{"compound": "B1 ZrN", "system": "O(N), sublattice concentration 1/16", "method": "DFT (LDA)", "electronic density of states near the Fermi level (within about 0.4 eV) [states/eV per atom]": 0.311}
{"compound": "CuAl7", "space_group": "C2/m", "system": "Cd(Al) (site 1 of 4), sublattice concentration 1/21", "method": "DFT-PBEsol", "electronic density of states near the Fermi level (within about 0.4 eV) [states/eV per atom]": 0.382}
{"compound": "CaMg3", "space_group": "Fm-3m", "method": "DFT-PBE", "electronic density of states near the Fermi level (within about 0.4 eV) [states/eV per atom]": 0.469}
{"compound": "Si2CGe", "space_group": "P3m1", "system": "B(C), sublattice concentration 1/9", "method": "DFT-PBEsol", "electronic density of states near the Fermi level (within about 0.4 eV) [states/eV per atom]": 0.197}
{"compound": "LiNb2O5", "space_group": "Pmmn", "method": "DFT (r2SCAN)", "electronic density of states near the Fermi level (within about 0.4 eV) [states/eV per atom]": 0.105}
{"compound": "Ta2NbVSe16", "space_group": "I422", "method": "DFT-PBEsol", "electronic density of states near the Fermi level (within about 0.4 eV) [states/eV per atom]": 0.264, "degree of spin polarisation around EF [%]": 12.95, "largest on-site spin moment [μ_B]": 0.518, "mixing enthalpy with respect to P422 TaNbSe8 and P422 TaVSe8 [meV/atom]": -0.247}
{"compound": "Li8Na4Hg3Pb", "space_group": "Pm-3m", "method": "RPBE", "electronic density of states near the Fermi level (within about 0.4 eV) [states/eV per atom]": 0.455}
{"compound": "Ta2NbSe2Te4", "space_group": "Cm", "system": "Nb(Te)× (site 2 of 4), 27-atom simulation cell", "method": "PBE+D3(BJ)", "electronic density of states near the Fermi level (within about 0.4 eV) [states/eV per atom]": 0.464}
{"compound": "TiNbB2", "space_group": "Amm2", "method": "BLYP", "electronic density of states near the Fermi level (within about 0.4 eV) [states/eV per atom]": 0.438}
{"compound": "Hf4CN3", "space_group": "Pm-3m", "method": "rSCAN", "electronic density of states near the Fermi level (within about 0.4 eV) [states/eV per atom]": 0.267}
{"compound": "NbWS2TeSe", "system": "sheet", "method": "DFT-PBEsol", "remark": "doubtful", "electronic density of states near the Fermi level (within about 0.4 eV) [states/eV per atom]": 0.514}
{"compound": "OsRu3B8", "space_group": "Amm2", "system": "B(Ru)× (site 2 of 2), 36-atom simulation cell", "method": "DFT (LDA)", "electronic density of states near the Fermi level (within about 0.4 eV) [states/eV per atom]": 0.234}